Simulation summary

rocksalt BaO, -0.5% biaxial strain in the (110) plane; rigid-ion Morse (force field); strain energy 0.333 meV/atom; ⟨σ_∥⟩ (tension positive) -0.516 GPa
Cs2K2OIBr [I4mm], on the lattice of Cs2Rb2OIBr; HSE06; theoretical E_g 2.45 eV